Pt3Ge (space group I4/mcm) by HSE06 => atomic volume 15.1 Å3/atom
ordered AlP0.6Sb0.4 (space group R3m) by PBEsol (remark: doubtful: differences from other cells or methods may come from unequal k-meshes, smearings or other settings) => lowest optical phonon frequency at Γ (imaginary shown as negative) 39.15 cm^-1
SnCdTl2Te4 (space group I-42m) by PBEsol => theoretical energy gap 0.00 eV
ordered Ba0.75Ca0.25S (space group Cmmm) by vdW-DF-C09 => atomic volume 29.7 Å3/atom
Ga7As6N (space group I-4m2) by r2SCAN (remark: without LO-TO splitting) => ω_max(Γ) 421 cm^-1
ordered AgBr0.2I0.8 (space group I4/mmm), biaxial ε∥ = -1%, (110) plane by PBEsol => atomic volume 25.8 Å3/atom
Mg3NBi (space group Pm-3m) by LDA => elastic constant C44 73.28 GPa, Poisson's ratio (Hill) 0.196, polycrystalline P-wave velocity 5.351 km s⁻¹, transverse sound velocity vt of the polycrystalline aggregate 3.292 km s⁻¹, ΘD (elastic) 422.8 K
In4ZnAs4Se (space group R3m) by r2SCAN (remark: without LO-TO splitting) => ω_max(Γ) 248 cm^-1